Simulation summary

Formula  Space group  Case  Theory  Result
CrF6  R-3  +1.5% biaxial strain in the (11-20) plane, other dimensions held  rev-vdW-DF2  computed Eg 1.75 eV
hexagonal La₂O₃  -  sheared by +3% between the [11̄00] and [0001] axes  PBEsol  strain energy per atom 2.922 meV atom⁻¹; shear stress component 1.961 GPa